Computed values

Q: What does r2SCAN+rVV10 give for monoclinic AlB₃N₄ (Cm, no. 8) (-0.8% [100] uniaxial strain)?
A: The lattice parameter along the a axis is 5.752 angstrom, the unit-cell parameter b is 2.595 angstrom, the cell length c is 9.129 angstrom, the theoretical density is 2.856 g/cm3, the ⟨dNN⟩ is 1.512 angstrom and the shortest B nearest-neighbour distance is 1.465 angstrom.

Task: estimate the CAM-B3LYP result for monoclinic lithium vanadium oxide Li₅VO₅ (C2/m, no. 12) (in the unit cell of Li₅NbO₅).
Answer: calculated min. direct gap 6.085 eV